Task: estimate the detailed balance with unit sticking on r²SCAN+rVV10//rev-vdW-DF2 result for EtCpH adsorbed on Al-terminated Ni2Al3(10-11) (EtCpH: 1-ethylcyclopentadiene) (remark: the same calculation in rev-vdW-DF2 missed its lab check on binding energies).
Answer: log10 of the desorption rate constant in s⁻¹ at 200 °C -3.2, log10 of the desorption rate constant in s⁻¹ at 300 °C 0.6 and log10 of the desorption rate constant in s⁻¹ at 400 °C 3.2

Task: estimate the detailed balance with unit sticking on rev-vdW-DF2 result for Si-terminated HfSi(210) (lattice constants b < c < a) with adsorbed SiHF<sub>3</sub> (remark: this method missed its lab check on binding energies; some starts fell apart, so it may be short-lived).
Answer: log10 of the desorption rate constant in s⁻¹ at 200 °C 6.1, log10 of the desorption rate constant in s⁻¹ at 300 °C 7.9 and log10 of the desorption rate constant in s⁻¹ at 400 °C 9.2

Q: What does detailed balance with unit sticking on r²SCAN+rVV10//rev-vdW-DF2 give for AlCpI2 adsorbed on Al-terminated NiAl(100) (remark: the same calculation in rev-vdW-DF2 missed its lab check on binding energies; an adsorbate's ring lies on the surface, and has nearly left its metal)?
A: The log10 of the desorption rate constant in s⁻¹ at 200 °C is -17.7, the log10 of the desorption rate constant in s⁻¹ at 300 °C is -11.2 and the log10 of the desorption rate constant in s⁻¹ at 400 °C is -6.7.

Task: estimate the detailed balance with unit sticking on r²SCAN+rVV10//rev-vdW-DF2 result for CHCCHCCO adsorbed on Rh(100) (remark: the same calculation in rev-vdW-DF2 missed its lab check on binding energies).
Answer: log10 of the desorption rate constant in s⁻¹ at 200 °C -49.0, log10 of the desorption rate constant in s⁻¹ at 300 °C -36.9 and log10 of the desorption rate constant in s⁻¹ at 400 °C -28.5

Task: estimate the detailed balance with unit sticking on r²SCAN+rVV10//rev-vdW-DF2 result for CH<sub>3</sub>N(CH<sub>3</sub>)CH<sub>2</sub>C(CH<sub>3</sub>)O adsorbed on η2-CuAl(001) terminated by Al and Cu (axes b < c < a) (remark: the same calculation in rev-vdW-DF2 missed its lab check on binding energies).
Answer: log10 of the desorption rate constant in s⁻¹ at 200 °C -10.1, log10 of the desorption rate constant in s⁻¹ at 300 °C -4.8 and log10 of the desorption rate constant in s⁻¹ at 400 °C -1.1

Q: What does detailed balance with unit sticking on optB88-vdW//rev-vdW-DF2 give for CH<sub>3</sub>CH<sub>2</sub>CH<sub>3</sub> on Co/Si-terminated CoSi<sub>2</sub>(110) (remark: the same calculation in rev-vdW-DF2 missed its lab check on binding energies)?
A: The log10 of the desorption rate constant in s⁻¹ at 200 °C is 10.8, the log10 of the desorption rate constant in s⁻¹ at 300 °C is 11.5 and the log10 of the desorption rate constant in s⁻¹ at 400 °C is 12.0.

Q: What does detailed balance with unit sticking on rev-vdW-DF2 give for cyclo[CH(CH<sub>2</sub>CH<sub>3</sub>)CH<sub>2</sub>CH<sub>2</sub>CH<sub>2</sub>CH<sub>2</sub>]* on Ir(100) (remark: this method missed its lab check on binding energies)?
A: The log10 of the desorption rate constant in s⁻¹ at 200 °C is 6.7, the log10 of the desorption rate constant in s⁻¹ at 300 °C is 8.5 and the log10 of the desorption rate constant in s⁻¹ at 400 °C is 9.7.

Q: What does detailed balance with unit sticking on optB88-vdW//rev-vdW-DF2 give for [CH3][N]1[SiH]2[N]([CH3])[C]12[CH3] adsorbed on Ni/Si-terminated NiSi(010) (axes b < a < c) (remark: the same calculation in rev-vdW-DF2 missed its lab check on binding energies; a pose with a barely broken bond is lower; some starts fell apart, so it may be short-lived)?
A: The log10 of the desorption rate constant in s⁻¹ at 200 °C is -12.2, the log10 of the desorption rate constant in s⁻¹ at 300 °C is -6.3 and the log10 of the desorption rate constant in s⁻¹ at 400 °C is -2.2.

Task: estimate the detailed balance with unit sticking on rev-vdW-DF2 result for Al(C<sub>2</sub>H<sub>5</sub>)<sub>3</sub> on Al/Ru-terminated RuAl(110) (remark: this method missed its lab check on binding energies).
Answer: log10 of the desorption rate constant in s⁻¹ at 200 °C -5.6, log10 of the desorption rate constant in s⁻¹ at 300 °C -1.2 and log10 of the desorption rate constant in s⁻¹ at 400 °C 1.9

Task: estimate the detailed balance with unit sticking on r²SCAN+rVV10//rev-vdW-DF2 result for ZrCpCl3 adsorbed on Al-terminated D023-ZrAl3(110) (remark: the same calculation in rev-vdW-DF2 missed its lab check on binding energies).
Answer: log10 of the desorption rate constant in s⁻¹ at 200 °C 0.8, log10 of the desorption rate constant in s⁻¹ at 300 °C 3.8 and log10 of the desorption rate constant in s⁻¹ at 400 °C 5.9

Q: What does detailed balance with unit sticking on RPBE//rev-vdW-DF2 give for C<sub>2</sub>H<sub>2</sub> on Al/Cu-terminated θ-CuAl<sub>2</sub>(101) (remark: the same calculation in rev-vdW-DF2 missed its lab check on binding energies)?
A: The log10 of the desorption rate constant in s⁻¹ at 200 °C is 2.2, the log10 of the desorption rate constant in s⁻¹ at 300 °C is 4.7 and the log10 of the desorption rate constant in s⁻¹ at 400 °C is 6.5.

Q: What does detailed balance with unit sticking on RPBE//rev-vdW-DF2 give for the SiF<sub>2</sub>–MoSi<sub>2</sub>(110) adsorption system (tetragonal substrate, molybdenum/silicon surface termination) (remark: the same calculation in rev-vdW-DF2 missed its lab check on binding energies)?
A: The log10 of the desorption rate constant in s⁻¹ at 200 °C is -0.6, the log10 of the desorption rate constant in s⁻¹ at 300 °C is 2.3 and the log10 of the desorption rate constant in s⁻¹ at 400 °C is 4.3.

Q: What does detailed balance with unit sticking on optB88-vdW//rev-vdW-DF2 give for the H<sub>2</sub>O<sub>2</sub>/Co(0001) adsorption system (remark: the same calculation in rev-vdW-DF2 missed its lab check on binding energies; some starts fell apart, so it may be short-lived)?
A: The log10 of the desorption rate constant in s⁻¹ at 200 °C is 9.4, the log10 of the desorption rate constant in s⁻¹ at 300 °C is 10.3 and the log10 of the desorption rate constant in s⁻¹ at 400 °C is 11.0.